| crystal | symmetry | system | functional | result |
|---|---|---|---|---|
| W-Mo-Ru-Cu compound W<sub>2</sub>Mo<sub>4</sub>RuCu | Pmmm, orthorhombic | - | vdW-DF2 | density of states within about 0.2 eV of the Fermi level 1.113 states/eV per atom |
| In2Al2PAs3 | Fmm2 | - | hybrid DFT (HSE06) | lattice constant a 8.233 Å; lattice constant b 8.259 Å; lattice constant c 11.69 Å; density 4.508 g/cm³; mean distance to the nearest neighbour 2.467 Å; mean distance from Al to its 4 nearest neighbours 2.457 Å |
| antiperovskite AuCa<sub>3</sub>N | - | under uniaxial strain of +2.4% in the [001] direction | hybrid DFT (HSE06) | density of states within about 0.2 eV of the Fermi level 0.445 states/eV per atom; energy relative to the unstrained cell 3.453 meV/atom; uniaxial stress, positive in tension 2.025 GPa |
| CdP<sub>2</sub>Sb<sub>2</sub>Zn | P1, triclinic | - | SG4 | volume 23.7 Å³ per atom |